Q: What does r2SCAN meta-GGA give for the nickel tin arsenide Ni₅SnAs [P4/mmm]?
A: The density is 9.03 g/cm³, the energy above competing phases is -8 meV/atom, the cohesive energy is 4.39 eV/atom and the states at Fermi level is 0.70 per eV per atom.

Task: estimate the r2SCAN meta-GGA result for NdTiGe [P4/nmm].
Answer: density 6.46 g/cm³, energy above competing phases 8 meV/atom and states at Fermi level 0.73 per eV per atom

Task: estimate the r2SCAN meta-GGA result for the cobalt tin sulfide Co₂Sn₃S₃ [R3̄].
Answer: density 6.29 g/cm³, energy above competing phases -15 meV/atom and cohesive energy 3.91 eV/atom

Q: What does r2SCAN meta-GGA give for intermetallic Zr₅Sn₃ [P6₃/mcm]?
A: The density is 7.40 g/cm³, the energy above competing phases is -29 meV/atom, the cohesive energy is 5.39 eV/atom and the states at Fermi level is 0.48 per eV per atom.

Task: estimate the r2SCAN meta-GGA result for the sodium bismuth titanium oxide NaBiTi₂O₆ [R3].
Answer: density 5.99 g/cm³, energy above competing phases 12 meV/atom and cohesive energy 5.62 eV/atom
In experiments on Na0.5Bi0.5TiO3 (alloy, rhombohedral perovskite, R3c), the density is 6.01 g/cm³ (ceramic, X-ray density, powder XRD Rietveld).

Task: estimate the r2SCAN meta-GGA result for the cobalt zinc silicide Co₂ZnSi [P4/mmm].
Answer: density 8.05 g/cm³, energy above competing phases -4 meV/atom, cohesive energy 4.17 eV/atom and states at Fermi level 0.24 per eV per atom

Task: estimate the r2SCAN+rVV10 result for the calcium yttrium sulfide Ca₅Y₃S₈ [R3̄m].
Answer: density 3.44 g/cm³, energy above competing phases 17 meV/atom, cohesive energy 5.45 eV/atom and states at Fermi level 0.30 per eV per atom

Task: estimate the r2SCAN meta-GGA result for Sc5Ti3N8 [R-3m].
Answer: density 4.73 g/cm³, energy above competing phases 4 meV/atom, cohesive energy 6.62 eV/atom and states at Fermi level 0.27 per eV per atom

Q: What does r2SCAN meta-GGA give for cubic AgIn₅S₈?
A: The density is 4.84 g/cm³, the energy above competing phases is -13 meV/atom and the cohesive energy is 3.47 eV/atom.
As measured, Ag0.5In2.5S4 (alloy, spinel, Fd-3m) has a density of 4.92 g/cm³ (X-ray density).

Q: What does r2SCAN meta-GGA give for the lanthanum oxide La₂O [R3̄m]?
A: The density is 6.21 g/cm³, the energy above competing phases is 149 meV/atom, the cohesive energy is 5.46 eV/atom and the states at Fermi level is 0.39 per eV per atom.

Task: estimate the r2SCAN meta-GGA result for the hafnium zirconium nitride HfZrN [P3m1] (no spin).
Answer: density 9.84 g/cm³, cohesive energy 6.96 eV/atom and states at Fermi level 0.855 per eV per atom

Q: What does r2SCAN+rVV10 give for Cs2 S4 Te1 [C2/m]?
A: The density is 3.86 g/cm³, the energy above competing phases is 3 meV/atom and the cohesive energy is 3.13 eV/atom.

Task: estimate the r2SCAN meta-GGA result for the strontium gold silicide SrAu₃Si [P4/nmm].
Answer: density 10.95 g/cm³, energy above competing phases -57 meV/atom, cohesive energy 3.95 eV/atom and states at Fermi level 0.42 per eV per atom

Task: estimate the r2SCAN meta-GGA result for O4 Sr1 Te1 [I4₁/a].
Answer: density 5.20 g/cm³, energy above competing phases 48 meV/atom and cohesive energy 4.49 eV/atom

Q: What does r2SCAN meta-GGA give for the hafnium zirconium nitride Hf₂ZrN₄ [Cmcm]?
A: The density is 9.99 g/cm³, the energy above competing phases is -5 meV/atom and the cohesive energy is 7.22 eV/atom.

Q: What does r2SCAN meta-GGA give for the silver magnesium gallium telluride AgMg₂GaTe₄ [I4̄2m]?
A: The density is 4.74 g/cm³, the energy above competing phases is 14 meV/atom and the cohesive energy is 2.96 eV/atom.

Task: estimate the r2SCAN meta-GGA result for the yttrium molybdenum boride YMoB₄ [P6/mmm] (no spin).
Answer: density 6.27 g/cm³, cohesive energy 6.30 eV/atom and states at Fermi level 0.264 per eV per atom

Q: What does r2SCAN meta-GGA give for the calcium zirconium nitride Ca₄ZrN₄ [P1̄]?
A: The density is 3.35 g/cm³, the energy above competing phases is -7 meV/atom and the cohesive energy is 5.01 eV/atom.

Q: What does r2SCAN meta-GGA give for NiCd3 [P42/mnm]?
A: The density is 8.36 g/cm³, the energy above competing phases is -22 meV/atom, the cohesive energy is 2.00 eV/atom and the states at Fermi level is 0.45 per eV per atom.

Q: What does r2SCAN meta-GGA give for the vanadium indium carbide V₃In₂C [P4₁32]?
A: The density is 7.72 g/cm³, the energy above competing phases is 305 meV/atom, the cohesive energy is 4.43 eV/atom and the states at Fermi level is 0.63 per eV per atom.

Task: estimate the r2SCAN meta-GGA result for Mg3BN3 [P63cm].
Answer: density 2.41 g/cm³ and cohesive energy 4.71 eV/atom
Experiment gives Mg3BN3 (hexagonal, Mg3BN3(I), low-pressure phase, P63/mmc) a density of 2.39 g/cm³.

Q: What does vdW-DF-cx give for Sb1 Se2 [C2/m]?
A: The density is 5.91 g/cm³ and the energy above competing phases is -1 meV/atom.

Q: What does r2SCAN meta-GGA give for the sodium strontium gallium arsenide Na₃Sr₃GaAs₄ [P6₃mc]?
A: The density is 3.86 g/cm³, the energy above competing phases is -22 meV/atom and the cohesive energy is 3.09 eV/atom.

Task: estimate the r2SCAN meta-GGA result for the yttrium platinum silicide YPt₂Si₂ [P4/nmm].
Answer: density 10.37 g/cm³, energy above competing phases -63 meV/atom, cohesive energy 6.13 eV/atom and states at Fermi level 0.44 per eV per atom

Task: estimate the r2SCAN meta-GGA result for intermetallic Ta₃Mn₇FeAl [P3m1].
Answer: density 10.32 g/cm³, energy above competing phases 54 meV/atom, cohesive energy 4.64 eV/atom and states at Fermi level 0.73 per eV per atom

Q: What does r2SCAN meta-GGA give for famatinite Cu₃SbS₄?
A: The density is 4.72 g/cm³, the energy above competing phases is 15 meV/atom, the cohesive energy is 3.57 eV/atom and the states at Fermi level is 0.12 per eV per atom.
Measurements on it find a density of 4.635 g/cm³ (famatinite, 300 K).

Q: What does r2SCAN meta-GGA give for Cu2Ga2Te3Se [C2]?
A: The density is 5.84 g/cm³, the energy above competing phases is 12 meV/atom and the cohesive energy is 3.24 eV/atom.

Task: estimate the r2SCAN meta-GGA result for intermetallic Fe₂Ni [P3̄m1].
Answer: density 8.18 g/cm³, energy above competing phases 103 meV/atom, cohesive energy 4.64 eV/atom and states at Fermi level 0.96 per eV per atom

Task: estimate the r2SCAN+rVV10 result for As1 Cd3 I3 [Pnma].
Answer: density 5.59 g/cm³, energy above competing phases 20 meV/atom and cohesive energy 2.13 eV/atom

Task: estimate the r2SCAN meta-GGA result for CaPdSn3 [I4mm] (no spin).
Answer: density 6.54 g/cm³, cohesive energy 3.68 eV/atom and states at Fermi level 0.29 per eV per atom

Q: What does r2SCAN meta-GGA give for intermetallic Zr₅AlSn₃ [P6₃/mcm]?
A: The density is 7.19 g/cm³, the energy above competing phases is -23 meV/atom, the cohesive energy is 5.28 eV/atom and the states at Fermi level is 0.64 per eV per atom.

Task: estimate the r2SCAN meta-GGA result for intermetallic Y₄CoSn₈ [Pmm2].
Answer: density 6.98 g/cm³, energy above competing phases 27 meV/atom, cohesive energy 4.20 eV/atom and states at Fermi level 0.42 per eV per atom